Simulation summary

| formula | space group | system | functional | remark | result |
|---|---|---|---|---|---|
| gas-phase dissociative ionization e⁻ + WO2(OtBu)2 → WO2(OtBu)⁺ + OtBu + 2 e⁻ | - | - | PBE0-D3(BJ)//ωB97X-D3(BJ) | not checked against measurements | thermochemical threshold energy at 0 K 13.13 eV |
| clean m-ZrO2(-111) | - | Si atom (in C3H9Si; bonded to 3 C, and to O of the surface) of reacted SiMe3F (split into C3H9Si (on O) and F (on Zr)), adsorbed at a surface density of 0.75 × 10¹⁴ per cm² | r2SCAN on r2SCAN+rVV10 geometries | other products may be lower | Bader charge of Si (ground state) 2.90 e; Bader charge of Si (with the core hole, counting its charge) 2.25 e; adsorbate's gain of Bader electrons with the core hole (which overstates the charge transfer) 0.26 |
| HfO2(-111) (monoclinic, hydroxylated, 2.3 terminal OH + 2.3 bridging OH + 2.3 H2O per nm²) | - | surface O atom (bonded to H and Hf, and to Hf of the adsorbate; accepting an H bond from O; level with the adsorbate-free surface's top heavy atom) beside intact adsorbed HfCl4, adsorbed at a surface density of 0.76 × 10¹⁴ per cm² | HSE06 ΔSCF on r2SCAN+rVV10 geometries | its lab check passed, but had no case like this; a bond of the surface opens | core-level O 1s binding energy (from the vacuum level of the adsorbate-free surface, calibrated to one measured line) 536.80 eV; core-level O 1s binding-energy shift (relative to the substrate's own line) 2.08 eV |
| gaseous TeCl(OSiMe3) | - | name: chloro(trimethylsiloxo)tellurium | G0W0@ωB97X-D3(BJ)//ωB97X-D3(BJ) | not checked against measurements | binding energy of occupied level 8 (counted from the highest, with levels of like energy grouped) 13.3 eV; binding energy of occupied level 9 (counted from the highest, with levels of like energy grouped) 13.7 eV; binding energy of occupied level 10 (counted from the highest, with levels of like energy grouped) 14.2 eV; binding energy of occupied level 11 (counted from the highest, with levels of like energy grouped) 14.6 eV; binding energy of occupied level 12 (counted from the highest, with levels of like energy grouped) 14.8 eV; binding energy of occupied level 13 (counted from the highest, with levels of like energy grouped) 16.3 eV |
| the gas-phase protolysis Sc(N(CH3)2)3 + N2H4 → Sc(N(CH3)2)2(NH2NH) + HN(CH3)2 | - | - | PBE0-D3(BJ)//ωB97X-D3(BJ) | the same calculation in ωB97M-V missed its lab check on transition metals' reaction enthalpies | reaction enthalpy at 298 K -48.2 kJ/mol |
| tetragonal (P42/nmc) ZrO2 with Ho on 12.5% of the cation sites and compensating vacancies on 3.12% of the O sites | - | stress-free, one quasi-random Zr28Ho4O62 cell | r²SCAN | not checked against measurements | mean optical permittivity 4.94 |
| Ti_Co at the Si-terminated CoSi2(111)/Ru(0001) coincidence interface | - | 1 solute per 0.86 nm², 7:13 surface unit cell match, twist angle 5.2°, Ru strain 2% and 2% | r²SCAN | not checked against measurements; an idealized interface, with no sites tried inside the Ru; the conductor would break within itself first | free-surface segregation energy from its most stable form, off the lattice sites beside an empty Co site, in bulk CoSi2 (negative if bound) (solute on the CoSi2 fracture surface) -0.38 eV |
| amorphous gallium-zinc oxide (2:1 Ga:Zn) | - | Ga atom (bonded to 4 O; 3.42 Å from the defect) at an O vacancy with one H 2.8 Å away (charge -1; as H on metal; the missing O was bonded to 2 Ga and 1 Zn; the metals nearest to the vacant site are Ga at 1.5 Å, Ga at 1.5 Å, Zn at 2.6 Å, Ga at 3.5 Å and Zn at 3.5 Å) | r²SCAN | not checked against measurements; a learned potential made the glass; metals trap two of the electrons; without the cell's charged background, about 0.2 eV higher per unit of positive charge; with the core hole its sign may differ | initial-state Ga 1s binding-energy shift (relative to its element's mean in the defect-free film) -0.46 eV; initial-state Ga 1s binding-energy shift (relative to the same atom without the defect) -0.08 eV |
| GaP (F-43m) with Ge on 6.25% of the P sites (1.5×10²¹ cm⁻³) | - | periodic array of neutral dopants, at the undoped r2SCAN lattice, no spin-orbit coupling | LAK on r2SCAN geometries | the same calculation in HSE06 missed its lab check | calculated change in the band gap (undoped host with as many holes in jellium) 0.042 eV; optical effective mass (undoped host with as many holes in jellium) 0.514 m_e; unscreened plasma energy (undoped host with as many holes in jellium) 2.03 eV |
| aqueous cleavage of the Sn-O bond of Sn(OH)3-OGa(OH)2(H2O) (a cluster model of an oxide of In, Ga, Zn or Sn, such as IGZO or ITO) by water | - | hydrolysis in pure water, 3 additional explicit water molecules | LC-ωPBE-D3(BJ)/SMD//B3LYP-D4 | this method missed its lab check; the metal has fewer neighbors than in many solids, so may react far more easily than its film; the metal may hold too few waters; ωB97M-V's barriers on metals are below measured ones; forms with a further bridge, which can be much lower, were left out | Gibbs energy barrier at 25 °C (largest rise from the reactants or any minimum reached first) 50.5 kJ/mol; log10 of the Eyring rate per bond in s⁻¹ (25 °C, in pure water) 3.9 |
| a Si dangling bond (backed by two Si and one O) with added Cl near the interface of HfSiO4 on Si(001) | - | 0.6 Å into the Si from interface 2, the lower (001) face of Si against HfSiO4 | HSE06 | one site in one model; the site was built around H, so may be tight; a lower structure may be missing; not checked against measurements | binding energy (positive if bound) relative to a free Cl atom (charge 0 before and after) 3.62 eV; binding energy (positive if bound) relative to a free Cl atom (Fermi level at the VBM of Si) 3.25 eV; binding energy (positive if bound) relative to a free Cl atom (Fermi level at mid-gap of Si) 3.62 eV; binding energy (positive if bound) relative to a free Cl atom (Fermi level at the CBM of Si) 3.62 eV |
| romarchite (SnO) | - | complex of K on the Sn site and H at an interstitial site, charge 0, atom: O with 1 H at 0.98 Å, 3 Sn at 2.28 to 2.39 Å and 1 K at 2.79 Å, 1.0 Å from the defect | PBEsol ΔSCF on r2SCAN geometries | such values missed their lab check | core-level O 1s binding-energy shift (relative to the perfect crystal) 1.27 eV |
| hexagonal La2O3 | P-3m1 | complex of Al on the La site and H at an interstitial site, charge 0, spin 1/2, about C1 symmetry, nucleus: La with 7 O at 2.33 to 2.92 Å, 3.74 Å from the atom with the most spin | r2SCAN on HSE06 geometries | this charge is never the stable one; the cell is far too small for this state | net spin on the atom (in its Voronoi cell) 0.108 electrons |
| CO_ads → C_ads + O_ads on Mo(110) (I precoverage = 6.2 nm⁻²) | - | 1.12 nm² surface supercell | r2SCAN+rVV10//rev-vdW-DF2 | not checked against measurements | reaction energy (each species adsorbed separately) -1.50 eV |
| Ru | P63/mmc | random substitution of ruthenium by tungsten, 12.0 for every 100 atomic sites of the perfect crystal | GGA-PBEsol | - | typical distance from W to the nearest W 2.75 Å; typical distance from W to the nearest Ru 2.62 Å; typical distance from Ru to the nearest Ru 2.62 Å |
| amorphous gallium-zinc oxide (5:1 Ga:Zn) | - | O atom (bonded to 2 Ga and 1 Zn at 1.83 to 2.00 Å) (the lower in coupling of 2 such), quenched sample no. 5, free of defects | r2SCAN with semicore states | such values missed their lab check; a learned potential made the glass | quadrupole coupling C_Q of ¹⁷O -5.34 MHz |
| gaseous AlCl2(hfac) | - | name: dichloro(hexafluoroacetylacetonato)aluminium | binary-encounter-Bethe (BEB) theory on Hartree-Fock orbitals with an ωB97M-V threshold | this method missed its lab check | peak total electron-impact ionization cross section 21.8 Å² |
| amorphous In-Ga-Zn-O (In:Ga:Zn = 2:3:1) | - | O atom (bonded to 1 In, 1 Ga and 1 Zn at 1.84 to 2.09 Å), quenched sample no. 7, free of defects | LAK on r2SCAN geometries | such values missed their lab check; a learned potential made the glass | quadrupole coupling C_Q of ¹⁷O 4.17 MHz |
| acetylacetone (enol) adsorbed on Pt(111), with a quarter layer of O in fcc hollows (2×2) | - | associative (non-dissociative) adsorption at 0.94 nm⁻² | r2SCAN+rVV10 | not checked against measurements; a bond of the surface opens | adsorption energy (negative if bound) -1.57 eV |
| Al3Ti(110) surface reaction AlH(CH3)2* → Al(CH3)2* + H* (Al-terminated slab, 17.1 at./nm² of preadsorbed Al) | - | 1.4 nm² surface supercell | rev-vdW-DF2 | - | Al-H distance in the transition state (breaking bond) 2.59 Å; magnitude of the transition state's imaginary frequency (rigid slab) 178 cm-1; net Bader charge on the adsorbate in the transition state -0.59 e; zero-point correction to the forward barrier -0.05 eV |
| OH⁻-mediated Si–Si scission of Si(OH)3-Si(SiH3)2GeH3 (a cluster representing SiGe) in aqueous medium | - | explicit solvation by 3 further H2O, 1 mol dm⁻³ etchant, by an associative mechanism | ωB97M-V/C-PCM//B3LYP-D4 | this method missed its lab check; the change with temperature is unreliable | log10 of the Eyring rate per bond in s⁻¹ (80 °C, 1 mol/L of etchant) 5.2 |
| the gas-phase dissociative electron attachment e⁻ + NbO(OH)(OiPr)2 → NbO(OiPr)2⁻ + OH | - | - | B2GP-PLYP-D3(BJ)//ωB97X-D3(BJ) | not checked against measurements | thermochemical threshold energy at 0 K 4.32 eV |
| SiO2/Si(110) | - | Si atom (bonded to 3 Si at 2.34 to 2.38 Å and 1 Sb at 2.62 Å; bonded to the added Sb; 1.0 Å into the Si from the interface) at a Si dangling bond (backed by two O and one Si) with Sb in place of the Si (charge 0; 1.7 Å into the amorphous SiO2 from the interface) in a stack | HSE06 | one small model of the interface | intrinsic-atomic-orbital (IAO) charge of Si (ground state) -0.22 e |
| gas-phase ligand exchange Ir(CH2CHCHCH2)Cp + AlCl3 → Ir(CH2CHCHCH2)Cl + AlCpCl2 | - | - | PW6B95-D3(BJ)//ωB97X-D3(BJ) | not checked against measurements | reaction enthalpy at 298 K 149.7 kJ/mol |
| TaSi2 | P6222 | isolated [2-1-10] nanowire with a diameter of 0.83 nm, made, modeled as a periodic Ta6Si12 cell of 18 atoms | r²SCAN | not checked against measurements; partly reconstructed from the ideal cut | excess energy over the bulk crystal (0 K) 0.898 eV/atom; excess energy per nominal surface area (0 K) 2.07 J/m² |
| MgO | - | complex of N on the O site and Ti on the Mg site, charge 0, spin 1/2, about C4v symmetry, nucleus: O with 6 Mg at 2.09 to 2.10 Å, 4.71 Å from the atom with the most spin, mean of 8 alike | r2SCAN on HSE06 geometries | - | quadrupole coupling eQVzz/h of ¹⁷O 0.05 MHz; net spin on the atom (in its Voronoi cell) 0.001 electrons |
| otherwise H-covered 2×1 surface of 3C-SiC(001) | - | reaction SiH3* → SiH2* + H* (decomposition of an adsorbed fragment; the group's H moves to a surface Si atom that is bonded to its site) at the two atoms of one dimer (Si-SiH3 and bare Si), surface cell area 1.52 nm² | transition-state theory on rev-vdW-DF2//r2SCAN+rVV10 | r2SCAN+rVV10 missed its lab check on barriers | log10 of the rate constant of crossing the barrier in s⁻¹ (1100 °C) 9.4; log10 of the rate constant of crossing the barrier in s⁻¹ (1350 °C) 9.9; log10 of the rate constant of crossing the barrier in s⁻¹ (1600 °C) 10.4 |
| an extra V atom in amorphous Ti35Al15N50 | - | relaxed from the largest voids, mean over sites | r²SCAN | not checked against measurements; a learned potential made the glass | solution energy (against bulk V) 0.31 eV |
| Pca2₁ HfO2 with 6.25% Ba on cation sites, compensated by vacancies on 3.12% of O sites | - | (111) film, equibiaxial strain 0%, one SQS realization, cell contents Hf30Ba2O62 | r²SCAN | not checked against measurements | calculated band gap (counting any defect levels) 4.41 eV |
| H/Ge(001)-(2×1) (fully covered apart from the reacting sites) | - | band of the wag of H bonded to B and Ge (mixed with the rock of BH2 bonded to two Ge; twist of BH2 bonded to two Ge; one mode per cell) at the reacting site after the step B2H6(g) → BH3* + BH3(g) (at the two atoms of one dimer (bare Ge and bare Ge)), 2.6 nm² supercell | r2SCAN+rVV10 | not checked against measurements; the product may have lower forms | infrared intensity (per cell, field normal to the surface) 0.0 km/mol |
| otherwise H-covered Si(111) | - | band of the antisymmetric Si-H stretch of SiH2 bonded to Cl and Si (one mode per cell) at the reacting site after the step SiH2Cl2(g) → SiH2Cl* + Cl* (at two neighbouring top atoms (bare Si and bare Si)), 1.2 nm² cell | rev-vdW-DF2 | not checked against measurements; the product may have lower forms | infrared intensity (per cell, field normal to the surface) 1.3 km/mol |
| InGaZnO4 (amorphous, OH coverage 6.9 nm⁻²) | - | reaction O-H* + InEt3 → O-InEt2* + C2H6 (first ligand exchange), 1.16 nm² surface cell | RPBE//r2SCAN+rVV10 | not checked against measurements; one patch of a glass that a learned potential made | adsorption energy before reaction (negative if bound) 0.17 eV; reaction energy (from the separated reactants to the separated products) -1.37 eV; reaction energy (from the separated reactants to the separated products, at the best site found) -1.39 eV; reaction energy (from the separated reactants to the adsorbed products, before desorption) -1.00 eV; desorption energy of the gaseous product -0.37 eV |